Calculated properties

At the SevenNet-0 (machine-learned potential) level, cubic Laves phase Co₂Yb (+2% biaxial strain in the (001) plane) (remark: without LO-TO splitting) shows a maximum zone-center phonon frequency (no LO-TO splitting) of 206 1/cm.
At the B3LYP level, Al2BP3 (space group I-4m2) shows a computed direct band gap of 2.550 eV.
According to DFT (PBEsol), BaSrAu2P2 (space group P-3m1) (on the lattice of BaSrAg2P2) (remark: without LO-TO splitting) has a maximum zone-center phonon frequency (no LO-TO splitting) of 201 1/cm.
At the SG4 level, the lutetium scandium indium sulfide LuScIn₄S₈ (space group C2/m) shows an atomic volume of 23 Å^3/atom.
According to PET-MAD-S 1.6+D3(BJ) (machine-learned potential), Hf₂S₄BrCl₃ (space group P1) has a polycrystalline shear modulus in the Voigt-Reuss-Hill approximation of 13.71 GPa, a Young's modulus E in the Hill approximation of 34.62 GPa, a largest normal-mode wavenumber at the simulation cell's Brillouin-zone center of 538.6 1/cm, an E_mix (ref. HfS₂Br₂ and HfS₂Cl₂, both P-1) of 1.294 meV/atom and a ν_VRH of 0.263.
At the PET-OMAD-S (machine-learned potential) level, Cu₄Ge₂SeSTe₄ (space group Cm) shows an isotropic aggregate V_S of 1.852 km s⁻¹ and a Θ_D (elastic) of 215.0 K.
According to hybrid DFT (HSE06), Ag₄SiGeSe₆ (space group Cm) (on the lattice of Ag4SiGeS6) has a computed direct band gap of 0.841 eV.
At the WC level, KAsS₂ (space group P-3m1) shows a hole effective mass (harmonic mean over directions) of 0.923 m₀.
At the MS-PBEl level, MnPt₈ intermetallic (space group I4/mmm) (remark: doubtful: it includes the strain energy of another functional's geometry) shows a formation energy per atom of -0.2 eV/atom.
According to DFT (PBEsol), CaRh3Ga2 (space group P6/mmm) (on the lattice of LaRh3Ga2) has a phonon-limited in-plane resistivity ρ_ab at 300 K of 82.41 micro-ohm cm, a c-axis electron-phonon resistivity at 300 K of 9.200 micro-ohm cm, an electron-phonon coupling strength λ of 1.136 and an electron mean free path at 300 K of 6.764 nm.
At the DFT (r2SCAN) level, K2CdZnP2 (space group P-6m2) shows a CBM effective mass of 0.11 m₀.
At the hybrid DFT (HSE06) level, WPdNi₄ intermetallic (space group F-43m) shows a formation energy per atom of 0.1 eV/atom.